Calculated properties

formula & space group & theory & result \\
\hline
Ru$_4$RhPt & P$\bar{6}$m2 & PET-MAD-S 1.6 (machine-learned potential) & average volume per atom 14 Å³ per atom \\
BaPdTe & I4$_1$md & DFT (r2SCAN) & lowest optical-branch frequency at the BZ center (negative for an imaginary mode) 47.65 cm⁻¹; Tr(κ$_L$)/3 at 300 K 1.999 W/m-K; κ$_{lat}$ ⊥ c at 300 K 2.056 W/m-K; lattice thermal conductivity κ$_L$ along c at 300 K 1.887 W/m-K; lattice thermal conductivity (κ$_{xx}$ + κ$_{yy}$ + κ$_{zz}$)/3 at 300 K with one isotope per element 2.016 W/m-K \\